Simulation summary

Formula; Space group; Theory; Remark; Magnetization M [Bohr magnetons per atom]
NdB₂N₂Br₃; Pma2, #28; r2SCAN+rVV10; 4f moments left out; 0.00